Calculated properties

When HfZrSnTe6 (P3m1, No. 156) ((11-20) biaxial strain, ε = +1.6%) is calculated with r2SCAN+rVV10, the average DOS within approximately ±0.2 eV of the Fermi level is 0.200 states/eV per atom, the ΔE vs. the undeformed cell is 2.531 meV atom⁻¹ and the mean biaxial stress (tension positive) is 0.830 GPa.

We ran GFN1-xTB (tight binding) on Ga2Al2PAs3 (P3m1, No. 156) (uniaxial strain ε = +1% along [0001]) and found that its V/N is 23 Å3/atom.

When IrAsS (Pmn21, No. 31) is calculated with PET-OMat-S (machine-learned potential) (remark: without LO-TO splitting), the ω_max(Γ) is 379 cm-1.

When TlAsP2S6 (P21, No. 4) (lattice fixed to that of TlSbP2S6) is calculated with DFT (PBEsol), the directionally averaged hole effective mass (harmonic mean) is 1.293 m0.

We ran PET-OMAD-S (machine-learned potential) on In4As3Sb (P-4m2, No. 115) and found that its C44 is 31.13 GPa, its VRH Poisson's ratio is 0.297, its empirically predicted hardness HV is 3.444 GPa, its speed of sound (longitudinal, polycrystalline) is 3.749 km/s, its polycrystalline shear wave velocity is 2.015 km/s and its elastic Debye temperature θD is 216.1 K.

When InPbS3 (C2/m, No. 12) is calculated with r2SCAN+D3(BJ), the mean distance between the lead site and the 4 closest atoms is 2.514 Å.

We ran DFT (PBEsol) on AlGa3P2As2 (Cm, No. 8) and found that its formation energy from the elements is -0.4 eV per atom.

We ran DFT (r2SCAN) on MgCd2Sc6In3 (C2/m) and found that its incompressibility is 71 GPa.